First-principles data

Sr2Zn2OSe2F2 (I4/mmm) / SevenNet-l3i5 (machine-learned potential) / lowest optical phonon at the zone centre (negative if imaginary) -58.65 cm⁻¹
PdSnS2 (R-3m, no. 166) / GGA-PBEsol / lowest optical phonon at the zone centre (negative if imaginary) 97.04 cm⁻¹
Li2ZnSiSe4 (I-4, no. 82), fixed Li2CdSiSe4 cell / HSE / lowest optical phonon at the zone centre (negative if imaginary) 73.73 cm⁻¹
In4AuSb5 (Imm2, no. 44), fixed In4GaSb5 cell / r²SCAN / lowest optical phonon at the zone centre (negative if imaginary) 19.70 cm⁻¹
Mg2HfZr3In6 (I4mm, no. 107), under 3 GPa / GGA-PBEsol / lowest optical phonon at the zone centre (negative if imaginary) 51.78 cm⁻¹
BeOsGe (I4mm, no. 107) / N12 / lowest optical phonon at the zone centre (negative if imaginary) 182.9 cm⁻¹ / mean electronic relative permittivity 17.71 / long-wavelength refractive index (mean over directions) 4.208
Ga3AlSb4 (P3m1) / r²SCAN / lowest optical phonon at the zone centre (negative if imaginary) 38.37 cm⁻¹ / mean lattice thermal conductivity at 300 K 31.95 W/(m K) / lattice thermal conductivity across the c axis at 300 K 34.17 W/(m K) / lattice thermal conductivity along the c axis at 300 K 27.50 W/(m K) / mean lattice thermal conductivity at 300 K with a single isotope of each element 32.59 W/(m K)
ordered MgSe0.5Te0.5 (I-42d, no. 122), (001) biaxial strain, ε = -2.4% / r²SCAN / lowest optical phonon at the zone centre (negative if imaginary) 63.34 cm⁻¹ / mean electronic relative permittivity 4.686 / long-wavelength refractive index (mean over directions) 2.165 / birefringence (extraordinary less ordinary index) 0.018
NaRhTe2 (R-3m, no. 166) / DFT-LDA / lowest optical phonon at the zone centre (negative if imaginary) 96.34 cm⁻¹
RbScO2 (P63/mmc), at 1.5 GPa / HSE / lowest optical phonon at the zone centre (negative if imaginary) 69.99 cm⁻¹
CdSbI (P21/m, no. 11) / optB88-vdW / lowest optical phonon at the zone centre (negative if imaginary) 17.51 cm⁻¹
CuSbTe (Pnma, no. 62) / PET-OMAD-S (machine-learned potential) / lowest optical phonon at the zone centre (negative if imaginary) 26.34 cm⁻¹ / mean lattice thermal conductivity at 300 K 4.881 W/(m K) / mean lattice thermal conductivity at 300 K with a single isotope of each element 4.930 W/(m K)
FeCo2PdN (P4/mmm) / GGA-PBEsol / lowest optical phonon at the zone centre (negative if imaginary) 112.7 cm⁻¹
ScWO4 (Cmmm, no. 65), fixed DyWO4 cell / r²SCAN / lowest optical phonon at the zone centre (negative if imaginary) -107.8 cm⁻¹
HfZr3C2N2 (Cmmm, no. 65) / PET-OMAD-S (machine-learned potential) / lowest optical phonon at the zone centre (negative if imaginary) 131.2 cm⁻¹
HfTaNbC2 (Imm2, no. 44), (001) biaxial strain, ε = +1% / r²SCAN / lowest optical phonon at the zone centre (negative if imaginary) 118.8 cm⁻¹
K2NiF4-type Rb2MgF4 (I4/mmm, no. 139), +2% uniaxial strain parallel to [100] / HSE / lowest optical phonon at the zone centre (negative if imaginary) 78.70 cm⁻¹
cadmium carbodiimide (R-3m, no. 166), applied [0001]–[11-20] shear of +3% / GGA-PBEsol / lowest optical phonon at the zone centre (negative if imaginary) 185.1 cm⁻¹
Sr3SSe2 (Immm, no. 71) / PBEsol+D3(BJ) / lowest optical phonon at the zone centre (negative if imaginary) 88.90 cm⁻¹
NiAlAs (F-43m) / DFT-LDA / lowest optical phonon at the zone centre (negative if imaginary) 204.2 cm⁻¹
NbCo2Cu (Fm-3m, no. 225), fixed NbCo2Al cell / HSE (remark: doubtful) / lowest optical phonon at the zone centre (negative if imaginary) 190.1 cm⁻¹
φ-AgIn2 (I4/mcm) / r²SCAN / lowest optical phonon at the zone centre (negative if imaginary) 45.74 cm⁻¹
A15 Ti3Pt, applied [001]–[110] shear of +4.5% / GGA-PBEsol / lowest optical phonon at the zone centre (negative if imaginary) 113.9 cm⁻¹
HfZr2GeO8 (Cmm2, no. 35) / GGA-PBEsol / lowest optical phonon at the zone centre (negative if imaginary) 64.80 cm⁻¹ / mean electronic relative permittivity 5.002 / long-wavelength refractive index (mean over directions) 2.236
ilmenite-type sodium metaniobate (R-3, no. 148), +2% biaxial (0001) strain at constant perpendicular cell length / GGA-PBEsol / lowest optical phonon at the zone centre (negative if imaginary) 146.8 cm⁻¹ / mean electronic relative permittivity 3.986 / long-wavelength refractive index (mean over directions) 1.996 / birefringence (extraordinary less ordinary index) -0.428
half-Heusler NbIrGe (F-43m, no. 216) / r²SCAN / lowest optical phonon at the zone centre (negative if imaginary) 198.7 cm⁻¹
CsRb2P (Fm-3m, no. 225) / HSE / lowest optical phonon at the zone centre (negative if imaginary) 57.70 cm⁻¹
YSc6GaN8 (Cmmm) / r²SCAN / lowest optical phonon at the zone centre (negative if imaginary) 59.40 cm⁻¹
Li2Ba2BiAs (P-6m2, no. 187) / GGA-PBEsol / lowest optical phonon at the zone centre (negative if imaginary) 60.54 cm⁻¹
KLuO2 (P63/mmc, no. 194), fixed KYO2 cell / DFT-LDA / lowest optical phonon at the zone centre (negative if imaginary) 40.26 cm⁻¹ / mean electronic relative permittivity 3.767 / long-wavelength refractive index (mean over directions) 1.941 / birefringence (extraordinary less ordinary index) -0.170
V6NiPt (Pm-3), on the lattice of Ta6NiPt / PET-OMat-S (machine-learned potential) / lowest optical phonon at the zone centre (negative if imaginary) 58.32 cm⁻¹
α-titanium / r²SCAN / lowest optical phonon at the zone centre (negative if imaginary) 147.1 cm⁻¹